Relaxed structures from a DFT study of Co on Ru's site at the coherent twin boundary on (10-11) in Ru (P63/mmc)

They can include metastable forms and reference structures, such as a clean host or a free molecule. Learned potentials proposed many of the starting structures, and made any amorphous part.

A guest at one site (CoRu251, net moment 1.3 μB), relaxed in r2SCAN:
252
Lattice="0 -9.7272 0 9.465 4.8636 0 0 0 37.0777" pbc="T T T"
Ru 2.704 -4.655 0.819
Ru 5.41 -4.647 0.803
Ru 8.113 -4.646 0.806
Ru 1.368 0.224 0.8
Ru 4.04 0.224 0.8
Ru 6.76 0.218 0.806
Ru 9.463 0.216 0.803
Ru 0.013 -7.266 1.144
Co 2.704 -7.266 1.144
Ru 1.355 -2.402 1.143
Ru 4.053 -2.402 1.143
Ru 6.772 -2.402 1.145
Ru 5.396 2.461 1.144
Ru 8.101 2.462 1.145
Ru 1.369 -5.772 2.84
Ru 4.04 -5.772 2.84
Ru 5.411 -0.911 2.846
Ru 9.463 3.952 2.846
Ru 6.759 -5.774 2.852
Ru 2.704 -0.906 2.852
Ru 8.114 -0.911 2.852
Ru 1.361 -8.387 3.189
Ru 0.001 -3.532 3.197
Ru 2.704 -3.532 3.195
Ru 5.408 -3.532 3.197
Ru 8.111 -3.531 3.197
Ru 4.048 1.34 3.189
Ru 6.762 1.333 3.197
Ru 2.704 -6.907 4.915
Ru 5.41 -6.908 4.914
Ru 1.353 -2.044 4.916
Ru 4.055 -2.044 4.916
Ru 6.757 -2.042 4.916
Ru 9.464 -2.044 4.914
Ru 8.117 2.821 4.916
Ru 0.008 -9.518 5.229
Ru 1.35 -4.662 5.233
Ru 4.059 -4.662 5.233
Ru 6.762 -4.661 5.235
Ru 2.704 0.2 5.236
Ru 5.401 0.209 5.229
Ru 8.112 0.202 5.235
Ru 1.353 -8.032 6.937
Ru 0 -3.172 6.935
Ru 2.704 -3.175 6.933
Ru 5.408 -3.172 6.935
Ru 8.115 -3.17 6.933
Ru 4.056 1.695 6.937
Ru 6.758 1.693 6.933
Ru 2.704 -5.754 7.323
Ru 0 -5.749 7.325
Ru 5.409 -5.749 7.325
Ru 1.352 -0.883 7.326
Ru 4.057 -0.883 7.326
Ru 6.761 -0.885 7.327
Ru 8.112 3.978 7.327
Ru 0 -9.183 9.212
Ru 1.352 -6.943 9.214
Ru 4.057 -6.943 9.214
Ru 1.352 -4.319 9.214
Ru 4.057 -4.319 9.214
Ru 6.76 -4.32 9.213
Ru 0 -2.079 9.212
Ru 2.704 -2.08 9.211
Ru 5.409 -2.079 9.212
Ru 8.113 -2.08 9.212
Ru 2.704 0.544 9.212
Ru 5.408 0.544 9.212
Ru 8.113 0.544 9.213
Ru 6.761 2.784 9.212
Ru 0 -5.749 11.1
Ru 2.704 -5.749 11.1
Ru 5.409 -5.749 11.1
Ru 1.352 -0.886 11.1
Ru 4.056 -0.886 11.1
Ru 6.76 -0.886 11.1
Ru 8.113 3.978 11.1
Ru 1.352 -8.034 11.491
Ru 0 -3.171 11.49
Ru 2.704 -3.171 11.49
Ru 5.408 -3.171 11.49
Ru 8.113 -3.171 11.491
Ru 4.057 1.693 11.491
Ru 6.761 1.693 11.491
Ru 0 -9.524 13.19
Ru 1.352 -4.661 13.191
Ru 4.056 -4.661 13.191
Ru 6.76 -4.661 13.191
Ru 2.704 0.203 13.19
Ru 5.409 0.203 13.19
Ru 8.113 0.202 13.191
Ru 0 -6.908 13.511
Ru 2.704 -6.907 13.511
Ru 5.409 -6.908 13.511
Ru 1.352 -2.044 13.511
Ru 4.057 -2.044 13.511
Ru 6.761 -2.044 13.511
Ru 8.113 2.82 13.511
Ru 1.352 -8.393 15.233
Ru 0 -3.53 15.233
Ru 2.704 -3.53 15.233
Ru 5.408 -3.53 15.233
Ru 8.113 -3.53 15.233
Ru 4.056 1.334 15.233
Ru 6.761 1.334 15.233
Ru 1.352 -5.772 15.58
Ru 4.056 -5.772 15.58
Ru 6.761 -5.772 15.58
Ru 0 -0.908 15.579
Ru 2.704 -0.908 15.579
Ru 5.408 -0.908 15.579
Ru 8.113 -0.908 15.58
Ru 0 -7.266 17.287
Ru 2.704 -7.266 17.287
Ru 1.352 -2.403 17.287
Ru 4.057 -2.403 17.287
Ru 6.761 -2.403 17.287
Ru 5.409 2.461 17.287
Ru 8.113 2.461 17.287
Ru 0 -4.648 17.629
Ru 2.704 -4.647 17.629
Ru 5.409 -4.648 17.629
Ru 8.113 -4.647 17.628
Ru 1.352 0.216 17.629
Ru 4.056 0.216 17.629
Ru 6.761 0.216 17.628
Ru 1.352 -6.138 19.343
Ru 4.056 -6.138 19.343
Ru 6.761 -6.138 19.343
Ru 0 -1.274 19.343
Ru 2.704 -1.274 19.343
Ru 5.409 -1.274 19.343
Ru 8.113 -1.274 19.343
Ru 0 -8.382 19.684
Ru 1.352 -3.519 19.684
Ru 4.056 -3.519 19.684
Ru 6.761 -3.519 19.684
Ru 2.704 1.345 19.684
Ru 5.409 1.345 19.684
Ru 8.113 1.345 19.684
Ru 0 -5.013 21.392
Ru 2.704 -5.013 21.392
Ru 5.409 -5.013 21.392
Ru 8.113 -5.013 21.392
Ru 1.352 -0.15 21.392
Ru 4.056 -0.15 21.392
Ru 6.761 -0.15 21.392
Ru 1.352 -7.255 21.739
Ru 4.056 -7.255 21.739
Ru 0 -2.392 21.738
Ru 2.704 -2.392 21.738
Ru 5.409 -2.392 21.738
Ru 8.113 -2.392 21.739
Ru 6.761 2.472 21.739
Ru 0 -8.741 23.46
Ru 1.352 -3.878 23.46
Ru 4.056 -3.878 23.46
Ru 6.761 -3.878 23.46
Ru 2.704 0.986 23.46
Ru 5.408 0.986 23.46
Ru 8.113 0.986 23.46
Ru 0 -6.124 23.781
Ru 2.704 -6.124 23.781
Ru 5.409 -6.124 23.781
Ru 1.352 -1.261 23.781
Ru 4.056 -1.261 23.781
Ru 6.761 -1.26 23.781
Ru 8.113 3.603 23.781
Ru 1.352 -7.614 25.481
Ru 4.056 -7.614 25.481
Ru 0 -2.751 25.481
Ru 2.704 -2.751 25.481
Ru 5.409 -2.751 25.481
Ru 8.113 -2.751 25.481
Ru 6.761 2.113 25.481
Ru 1.352 -5.036 25.871
Ru 4.057 -5.036 25.871
Ru 6.761 -5.036 25.871
Ru 0 -0.173 25.872
Ru 2.704 -0.173 25.871
Ru 5.408 -0.173 25.872
Ru 8.113 -0.172 25.871
Ru 1.352 -8.706 27.758
Ru 0 -6.466 27.758
Ru 2.704 -6.466 27.759
Ru 5.408 -6.466 27.758
Ru 0 -3.842 27.759
Ru 2.704 -3.842 27.759
Ru 5.408 -3.842 27.759
Ru 8.113 -3.842 27.759
Ru 1.352 -1.602 27.758
Ru 4.056 -1.602 27.758
Ru 6.761 -1.602 27.759
Ru 4.056 1.021 27.758
Ru 6.761 1.022 27.759
Ru 8.113 3.262 27.759
Ru 1.351 -5.036 29.646
Ru 4.057 -5.036 29.646
Ru 6.76 -5.036 29.646
Ru 0 -0.172 29.646
Ru 2.704 -0.173 29.646
Ru 5.408 -0.172 29.646
Ru 8.113 -0.173 29.646
Ru 1.352 -7.614 30.035
Ru 4.057 -7.614 30.035
Ru 0 -2.752 30.037
Ru 2.704 -2.751 30.038
Ru 5.408 -2.752 30.037
Ru 8.112 -2.751 30.037
Ru 6.762 2.113 30.037
Ru 0 -6.125 31.739
Ru 2.704 -6.125 31.733
Ru 5.408 -6.125 31.739
Ru 1.352 -1.261 31.736
Ru 4.057 -1.261 31.736
Ru 6.76 -1.261 31.736
Ru 8.113 3.603 31.736
Ru 0 -8.742 32.058
Ru 1.353 -3.88 32.056
Ru 4.055 -3.88 32.056
Ru 6.76 -3.877 32.056
Ru 2.704 0.99 32.058
Ru 5.408 0.985 32.058
Ru 8.113 0.986 32.056
Ru 1.354 -7.256 33.777
Ru 4.054 -7.256 33.777
Ru 0.001 -2.391 33.781
Ru 2.704 -2.391 33.776
Ru 5.408 -2.391 33.781
Ru 8.112 -2.393 33.777
Ru 6.761 2.471 33.777
Ru 0.006 -5.02 34.133
Ru 2.704 -5.01 34.124
Ru 5.402 -5.02 34.133
Ru 8.112 -5.012 34.124
Ru 1.354 -0.148 34.125
Ru 4.055 -0.148 34.125
Ru 6.761 -0.148 34.124
Ru 0 -8.38 35.831
Ru 1.354 -3.52 35.829
Ru 4.055 -3.52 35.829
Ru 6.761 -3.517 35.829
Ru 2.704 1.342 35.848
Ru 5.408 1.347 35.831
Ru 8.113 1.346 35.829
Ru 1.358 -6.144 36.179
Ru 4.051 -6.144 36.179
Ru 6.762 -6.136 36.17
Ru 0.002 -1.274 36.174
Ru 2.704 -1.271 36.172
Ru 5.406 -1.274 36.174
Ru 8.111 -1.273 36.17

A guest at one site (CoRu251, net moment 1.3 μB), relaxed in r2SCAN:
252
Lattice="0 -9.7272 0 9.465 4.8636 0 0 0 37.0777" pbc="T T T"
Ru 0 -4.647 0.81
Ru 2.705 -4.647 0.81
Ru 5.408 -4.648 0.81
Ru 8.113 -4.647 0.81
Ru 1.352 0.216 0.81
Ru 4.056 0.216 0.81
Ru 6.761 0.216 0.81
Ru 0 -7.266 1.15
Ru 2.705 -7.266 1.15
Ru 1.352 -2.402 1.152
Ru 4.056 -2.403 1.152
Ru 6.761 -2.403 1.152
Ru 5.409 2.461 1.152
Ru 8.113 2.46 1.152
Ru 1.352 -5.774 2.856
Ru 4.055 -5.772 2.863
Ru 6.761 -5.771 2.859
Ru 0 -0.908 2.86
Ru 2.704 -0.908 2.86
Ru 5.408 -0.908 2.859
Ru 8.114 -0.909 2.863
Ru 1.352 -8.389 3.208
Ru 0.001 -3.531 3.205
Ru 2.703 -3.531 3.205
Ru 5.409 -3.529 3.205
Ru 8.114 -3.531 3.207
Ru 4.056 1.333 3.207
Ru 6.761 1.335 3.205
Ru 0.004 -6.907 4.93
Ru 2.701 -6.907 4.93
Ru 5.408 -6.91 4.926
Ru 1.352 -2.043 4.925
Ru 4.056 -2.04 4.927
Ru 6.761 -2.047 4.926
Ru 8.114 2.823 4.927
Ru 1.352 -4.659 5.246
Ru 6.759 -4.661 5.245
Ru 5.41 0.202 5.245
Ru 0.005 -9.52 5.251
Ru 4.05 -4.667 5.256
Ru 2.699 0.208 5.251
Ru 8.12 0.197 5.256
Ru 0.002 -3.17 6.944
Ru 2.703 -3.17 6.944
Ru 5.41 -3.175 6.946
Ru 8.116 -3.169 6.943
Ru 4.053 1.694 6.943
Ru 6.759 1.689 6.946
Ru 1.352 -8.037 6.986
Ru 0.008 -5.753 7.34
Ru 2.696 -5.753 7.34
Ru 5.407 -5.752 7.335
Ru 1.352 -0.879 7.34
Ru 4.059 -0.892 7.331
Ru 6.762 -0.888 7.335
Ru 8.11 3.972 7.331
Ru 0.034 -9.173 9.217
Co 1.352 -6.923 9.217
Ru 4.032 -6.945 9.217
Ru 1.352 -4.327 9.217
Ru 4.059 -4.318 9.217
Ru 6.761 -4.317 9.217
Ru 2.707 -2.08 9.217
Ru 5.417 -2.075 9.217
Ru 8.138 -2.082 9.217
Ru 5.408 0.547 9.217
Ru 8.11 0.545 9.217
Ru 2.671 0.554 9.217
Ru 6.752 2.788 9.217
Ru 9.463 2.784 9.217
Ru 0.008 -5.753 11.094
Ru 2.696 -5.753 11.094
Ru 5.407 -5.752 11.098
Ru 1.352 -0.879 11.093
Ru 4.059 -0.892 11.103
Ru 6.762 -0.888 11.098
Ru 8.11 3.972 11.103
Ru 1.352 -8.037 11.447
Ru 0.002 -3.17 11.489
Ru 2.703 -3.17 11.489
Ru 5.41 -3.175 11.487
Ru 8.116 -3.169 11.49
Ru 4.053 1.694 11.49
Ru 6.759 1.689 11.487
Ru 0.005 -9.52 13.182
Ru 1.352 -4.659 13.187
Ru 4.05 -4.667 13.177
Ru 6.759 -4.661 13.188
Ru 2.699 0.208 13.182
Ru 5.41 0.202 13.188
Ru 8.12 0.197 13.177
Ru 0.004 -6.907 13.504
Ru 2.701 -6.907 13.504
Ru 5.408 -6.91 13.508
Ru 1.352 -2.043 13.509
Ru 4.056 -2.04 13.506
Ru 6.761 -2.047 13.508
Ru 8.114 2.823 13.506
Ru 1.352 -8.389 15.225
Ru 0.001 -3.531 15.228
Ru 2.703 -3.531 15.228
Ru 5.409 -3.529 15.229
Ru 8.114 -3.531 15.226
Ru 4.056 1.333 15.226
Ru 6.761 1.335 15.229
Ru 1.352 -5.774 15.578
Ru 4.055 -5.772 15.571
Ru 6.761 -5.771 15.575
Ru 0 -0.908 15.573
Ru 2.704 -0.908 15.573
Ru 5.408 -0.908 15.575
Ru 8.114 -0.909 15.571
Ru 0 -7.266 17.283
Ru 2.705 -7.266 17.283
Ru 1.352 -2.402 17.281
Ru 4.056 -2.403 17.282
Ru 6.761 -2.403 17.282
Ru 5.409 2.461 17.282
Ru 8.113 2.46 17.282
Ru 0 -4.647 17.623
Ru 2.705 -4.647 17.623
Ru 5.408 -4.648 17.624
Ru 8.113 -4.647 17.623
Ru 1.352 0.216 17.623
Ru 4.056 0.216 17.623
Ru 6.761 0.216 17.624
Ru 1.352 -6.138 19.338
Ru 4.056 -6.138 19.338
Ru 6.761 -6.138 19.338
Ru 0 -1.274 19.338
Ru 2.704 -1.274 19.338
Ru 5.409 -1.274 19.338
Ru 8.113 -1.274 19.338
Ru 0 -8.382 19.68
Ru 1.352 -3.519 19.678
Ru 4.056 -3.518 19.679
Ru 6.761 -3.518 19.679
Ru 2.705 1.345 19.68
Ru 5.409 1.345 19.679
Ru 8.113 1.345 19.679
Ru 0 -5.013 21.388
Ru 2.704 -5.013 21.388
Ru 5.409 -5.013 21.387
Ru 8.113 -5.013 21.387
Ru 1.352 -0.15 21.387
Ru 4.057 -0.15 21.387
Ru 6.761 -0.15 21.387
Ru 1.352 -7.255 21.734
Ru 4.056 -7.256 21.734
Ru 0 -2.392 21.734
Ru 2.704 -2.392 21.734
Ru 5.409 -2.392 21.734
Ru 8.113 -2.392 21.734
Ru 6.761 2.472 21.734
Ru 0 -8.741 23.456
Ru 1.352 -3.878 23.456
Ru 4.056 -3.878 23.456
Ru 6.761 -3.878 23.456
Ru 2.704 0.986 23.456
Ru 5.408 0.986 23.456
Ru 8.113 0.986 23.456
Ru 0 -6.124 23.777
Ru 2.704 -6.124 23.777
Ru 5.409 -6.124 23.777
Ru 1.352 -1.261 23.777
Ru 4.056 -1.261 23.777
Ru 6.761 -1.261 23.777
Ru 8.113 3.603 23.777
Ru 1.352 -7.614 25.477
Ru 4.057 -7.614 25.477
Ru 0 -2.751 25.477
Ru 2.704 -2.751 25.477
Ru 5.409 -2.751 25.477
Ru 8.113 -2.751 25.477
Ru 6.761 2.113 25.477
Ru 1.352 -5.036 25.868
Ru 4.056 -5.036 25.868
Ru 6.761 -5.036 25.868
Ru 0 -0.172 25.868
Ru 2.704 -0.172 25.868
Ru 5.409 -0.172 25.868
Ru 8.113 -0.172 25.868
Ru 1.352 -8.706 27.756
Ru 0 -6.465 27.756
Ru 2.704 -6.465 27.756
Ru 5.408 -6.465 27.756
Ru 0 -3.842 27.756
Ru 2.704 -3.842 27.756
Ru 5.409 -3.842 27.756
Ru 8.113 -3.842 27.756
Ru 1.352 -1.602 27.756
Ru 4.056 -1.602 27.756
Ru 6.761 -1.602 27.756
Ru 4.056 1.022 27.756
Ru 6.76 1.022 27.756
Ru 8.113 3.262 27.756
Ru 1.352 -5.036 29.644
Ru 4.056 -5.036 29.643
Ru 6.761 -5.036 29.643
Ru 0 -0.172 29.643
Ru 2.704 -0.172 29.643
Ru 5.409 -0.172 29.643
Ru 8.113 -0.172 29.643
Ru 1.352 -7.614 30.034
Ru 4.057 -7.614 30.034
Ru 0 -2.751 30.034
Ru 2.704 -2.751 30.034
Ru 5.409 -2.751 30.034
Ru 8.113 -2.751 30.034
Ru 6.761 2.113 30.034
Ru 0 -6.124 31.734
Ru 2.704 -6.124 31.734
Ru 5.409 -6.124 31.734
Ru 1.352 -1.261 31.735
Ru 4.056 -1.261 31.734
Ru 6.761 -1.261 31.734
Ru 8.113 3.603 31.734
Ru 0 -8.741 32.055
Ru 1.352 -3.878 32.055
Ru 4.056 -3.878 32.055
Ru 6.761 -3.878 32.055
Ru 2.704 0.986 32.055
Ru 5.408 0.986 32.055
Ru 8.113 0.986 32.055
Ru 1.352 -7.255 33.777
Ru 4.056 -7.256 33.777
Ru 0 -2.392 33.777
Ru 2.704 -2.392 33.777
Ru 5.409 -2.392 33.777
Ru 8.113 -2.392 33.777
Ru 6.761 2.472 33.777
Ru 0 -5.013 34.123
Ru 2.704 -5.013 34.123
Ru 5.409 -5.013 34.124
Ru 8.113 -5.013 34.124
Ru 1.352 -0.15 34.124
Ru 4.057 -0.15 34.124
Ru 6.761 -0.15 34.124
Ru 0 -8.382 35.832
Ru 1.352 -3.519 35.833
Ru 4.056 -3.518 35.832
Ru 6.761 -3.518 35.832
Ru 2.705 1.345 35.832
Ru 5.409 1.345 35.832
Ru 8.113 1.345 35.832
Ru 1.352 -6.138 36.173
Ru 4.056 -6.138 36.173
Ru 6.761 -6.138 36.173
Ru 0 -1.274 36.173
Ru 2.704 -1.274 36.173
Ru 5.409 -1.274 36.173
Ru 8.113 -1.274 36.173

A guest at one site (CoRu251, net moment 1.6 μB), relaxed in r2SCAN:
252
Lattice="0 -9.7272 0 9.465 4.8636 0 0 0 37.0777" pbc="T T T"
Ru 0 -4.648 0.806
Ru 2.704 -4.647 0.807
Ru 5.408 -4.648 0.806
Ru 8.112 -4.647 0.805
Ru 1.352 0.216 0.804
Ru 4.057 0.216 0.804
Ru 6.761 0.216 0.805
Ru 0 -7.266 1.146
Ru 2.704 -7.266 1.147
Ru 1.352 -2.404 1.146
Ru 4.056 -2.404 1.146
Ru 6.761 -2.403 1.146
Ru 5.409 2.461 1.146
Ru 8.113 2.46 1.146
Ru 1.351 -5.773 2.853
Ru 4.058 -5.773 2.853
Ru 6.761 -5.772 2.853
Ru 0 -0.909 2.854
Ru 2.704 -0.905 2.855
Ru 5.409 -0.909 2.854
Ru 8.113 -0.908 2.853
Ru 1.351 -8.395 3.198
Ru 0 -3.531 3.2
Ru 2.704 -3.525 3.204
Ru 5.409 -3.531 3.2
Ru 8.114 -3.529 3.202
Ru 4.057 1.332 3.198
Ru 6.759 1.334 3.202
Ru 0.006 -6.911 4.929
Ru 2.704 -6.905 4.918
Ru 5.403 -6.911 4.929
Ru 1.35 -2.043 4.921
Ru 4.059 -2.043 4.921
Ru 6.761 -2.044 4.921
Ru 8.113 2.819 4.921
Ru 1.353 -4.66 5.241
Ru 4.055 -4.66 5.241
Ru 6.758 -4.662 5.243
Ru 9.461 -4.662 5.24
Ru 2.704 0.203 5.24
Ru 5.412 0.202 5.24
Ru 8.115 0.202 5.243
Ru 1.353 -8.037 6.938
Ru 0.002 -3.17 6.94
Ru 2.704 -3.169 6.945
Ru 5.407 -3.17 6.94
Ru 8.113 -3.171 6.943
Ru 4.056 1.69 6.938
Ru 6.76 1.693 6.943
Ru 0.001 -5.747 7.338
Ru 2.704 -5.749 7.325
Ru 5.408 -5.747 7.338
Ru 1.361 -0.891 7.327
Ru 4.047 -0.891 7.327
Ru 6.76 -0.884 7.33
Ru 8.114 3.98 7.33
Ru 0.011 -9.18 9.217
Ru 1.377 -6.956 9.217
Ru 4.032 -6.956 9.217
Ru 1.359 -4.316 9.217
Ru 4.049 -4.316 9.217
Ru 6.776 -4.318 9.217
Ru 5.41 -2.078 9.217
Ru 8.115 -2.077 9.217
Ru 2.704 -2.048 9.217
Co 2.704 0.537 9.217
Ru 5.397 0.547 9.217
Ru 8.098 0.546 9.217
Ru 6.759 2.787 9.217
Ru 9.463 2.786 9.217
Ru 0.001 -5.747 11.095
Ru 2.704 -5.749 11.108
Ru 5.408 -5.747 11.095
Ru 1.361 -0.891 11.106
Ru 4.047 -0.891 11.106
Ru 6.76 -0.884 11.104
Ru 8.114 3.98 11.104
Ru 1.353 -8.037 11.496
Ru 0.002 -3.17 11.493
Ru 2.704 -3.169 11.488
Ru 5.407 -3.17 11.493
Ru 8.113 -3.171 11.491
Ru 4.056 1.69 11.496
Ru 6.76 1.693 11.491
Ru 1.353 -4.66 13.193
Ru 4.055 -4.66 13.193
Ru 6.758 -4.662 13.191
Ru 9.461 -4.662 13.194
Ru 2.704 0.203 13.193
Ru 5.412 0.202 13.194
Ru 8.115 0.202 13.191
Ru 0.006 -6.911 13.505
Ru 2.704 -6.905 13.516
Ru 5.403 -6.911 13.505
Ru 1.35 -2.043 13.512
Ru 4.059 -2.043 13.512
Ru 6.761 -2.044 13.513
Ru 8.113 2.819 13.513
Ru 1.351 -8.395 15.235
Ru 0 -3.531 15.234
Ru 2.704 -3.525 15.23
Ru 5.409 -3.531 15.234
Ru 8.114 -3.529 15.231
Ru 4.057 1.332 15.235
Ru 6.759 1.334 15.231
Ru 1.351 -5.773 15.581
Ru 4.058 -5.773 15.581
Ru 6.761 -5.772 15.58
Ru 0 -0.909 15.579
Ru 2.704 -0.905 15.579
Ru 5.409 -0.909 15.579
Ru 8.113 -0.908 15.58
Ru 0 -7.266 17.287
Ru 2.704 -7.266 17.287
Ru 1.352 -2.404 17.287
Ru 4.056 -2.404 17.287
Ru 6.761 -2.403 17.287
Ru 5.409 2.461 17.287
Ru 8.113 2.46 17.287
Ru 0 -4.648 17.628
Ru 2.704 -4.647 17.627
Ru 5.408 -4.648 17.628
Ru 8.112 -4.647 17.628
Ru 1.352 0.216 17.629
Ru 4.057 0.216 17.629
Ru 6.761 0.216 17.628
Ru 1.352 -6.138 19.342
Ru 4.056 -6.138 19.342
Ru 6.761 -6.137 19.342
Ru 0 -1.274 19.342
Ru 2.704 -1.274 19.342
Ru 5.409 -1.274 19.342
Ru 8.113 -1.274 19.342
Ru 0 -8.382 19.683
Ru 1.352 -3.519 19.683
Ru 4.056 -3.519 19.683
Ru 6.761 -3.519 19.683
Ru 2.704 1.345 19.683
Ru 5.409 1.345 19.683
Ru 8.113 1.345 19.683
Ru 0 -5.014 21.39
Ru 2.704 -5.013 21.39
Ru 5.409 -5.014 21.39
Ru 8.113 -5.013 21.391
Ru 1.352 -0.15 21.39
Ru 4.057 -0.15 21.39
Ru 6.76 -0.15 21.391
Ru 1.353 -7.255 21.737
Ru 4.056 -7.255 21.737
Ru 0 -2.392 21.737
Ru 2.704 -2.392 21.737
Ru 5.409 -2.392 21.737
Ru 8.113 -2.392 21.737
Ru 6.761 2.472 21.737
Ru 0 -8.741 23.458
Ru 1.352 -3.878 23.458
Ru 4.056 -3.878 23.458
Ru 6.761 -3.878 23.458
Ru 2.704 0.986 23.458
Ru 5.409 0.986 23.458
Ru 8.113 0.986 23.458
Ru 0 -6.124 23.779
Ru 2.704 -6.124 23.778
Ru 5.409 -6.124 23.779
Ru 1.352 -1.26 23.779
Ru 4.056 -1.26 23.779
Ru 6.761 -1.261 23.779
Ru 8.113 3.603 23.779
Ru 1.352 -7.614 25.478
Ru 4.056 -7.614 25.478
Ru 0 -2.751 25.478
Ru 2.704 -2.751 25.478
Ru 5.409 -2.751 25.478
Ru 8.113 -2.751 25.478
Ru 6.761 2.113 25.478
Ru 1.352 -5.036 25.869
Ru 4.057 -5.036 25.869
Ru 6.761 -5.036 25.869
Ru 0 -0.172 25.869
Ru 2.704 -0.172 25.869
Ru 5.409 -0.172 25.869
Ru 8.113 -0.172 25.869
Ru 1.352 -8.705 27.756
Ru 0 -6.465 27.756
Ru 2.704 -6.465 27.756
Ru 5.409 -6.465 27.756
Ru 0 -3.842 27.756
Ru 2.704 -3.842 27.756
Ru 5.409 -3.842 27.756
Ru 8.113 -3.842 27.756
Ru 1.352 -1.602 27.756
Ru 4.056 -1.602 27.756
Ru 6.761 -1.602 27.756
Ru 4.056 1.022 27.756
Ru 6.761 1.022 27.756
Ru 8.113 3.262 27.756
Ru 1.352 -5.036 29.642
Ru 4.057 -5.036 29.642
Ru 6.761 -5.036 29.642
Ru 0 -0.172 29.643
Ru 2.704 -0.172 29.642
Ru 5.409 -0.172 29.643
Ru 8.113 -0.172 29.642
Ru 1.352 -7.614 30.033
Ru 4.056 -7.614 30.033
Ru 0 -2.751 30.033
Ru 2.704 -2.751 30.033
Ru 5.409 -2.751 30.033
Ru 8.113 -2.751 30.033
Ru 6.761 2.113 30.033
Ru 0 -6.124 31.732
Ru 2.704 -6.124 31.733
Ru 5.409 -6.124 31.732
Ru 1.352 -1.26 31.732
Ru 4.056 -1.26 31.732
Ru 6.761 -1.261 31.732
Ru 8.113 3.603 31.732
Ru 0 -8.741 32.053
Ru 1.352 -3.878 32.053
Ru 4.056 -3.878 32.053
Ru 6.761 -3.878 32.053
Ru 2.704 0.986 32.053
Ru 5.409 0.986 32.053
Ru 8.113 0.986 32.053
Ru 1.353 -7.255 33.774
Ru 4.056 -7.255 33.774
Ru 0 -2.392 33.774
Ru 2.704 -2.392 33.774
Ru 5.409 -2.392 33.774
Ru 8.113 -2.392 33.774
Ru 6.761 2.472 33.774
Ru 0 -5.014 34.121
Ru 2.704 -5.013 34.121
Ru 5.409 -5.014 34.121
Ru 8.113 -5.013 34.121
Ru 1.352 -0.15 34.121
Ru 4.057 -0.15 34.121
Ru 6.76 -0.15 34.121
Ru 0 -8.382 35.828
Ru 1.352 -3.519 35.828
Ru 4.056 -3.519 35.828
Ru 6.761 -3.519 35.828
Ru 2.704 1.345 35.828
Ru 5.409 1.345 35.828
Ru 8.113 1.345 35.828
Ru 1.352 -6.138 36.169
Ru 4.056 -6.138 36.169
Ru 6.761 -6.137 36.169
Ru 0 -1.274 36.169
Ru 2.704 -1.274 36.169
Ru 5.409 -1.274 36.169
Ru 8.113 -1.274 36.169
